orthorhombic AlSi2C2N (Cmc21, orthorhombic)
functional: DFT (r2SCAN)
r2SCAN-calculated ε_inf: 5.80

tetragonal ZnCuLiTe2 (P-4m2, tetragonal)
functional: hybrid DFT (HSE06)
computed smallest direct gap: 1.68 eV
computed Eg^SOC: 1.44 eV
ρ_calc: 5.46 g/cm3
formation energy with respect to competing phases: 78 meV atom⁻¹